| Compound | Symmetry | System | Theory | Remark | Result |
|---|---|---|---|---|---|
| SnAs | - | (10-10) film, about 10 Å thick, with Sb for the outermost As | DFT-PBEsol | - | density of states N(E) averaged over approximately E_F ± 0.2 eV 0.448 states/eV per atom |
| orthorhombic AlIn₃Sc₂N₆ | #25 | neutral Sc-on-In antisite defect (site 3 of 3), 48-site supercell, all Δμ = 0 relative to the elemental phases | DFT (r2SCAN) | - | defect formation enthalpy ΔH_f -4.78 eV |
| monoclinic SnPb₂MgTe₄ | #10 | - | hybrid DFT (HSE06) | - | calculated largest energy gap near the Fermi level 0.403 eV; calculated HOMO-LUMO gap 0.403 eV |
| orthorhombic Cu₃Y₂Si | #69 | neutral Si vacancy defect, 36-site supercell, all Δμ = 0 relative to the elemental phases | r2SCAN+SOC | doubtful: it includes the strain energy of another functional's geometry | defect formation enthalpy ΔH_f 2.39 eV |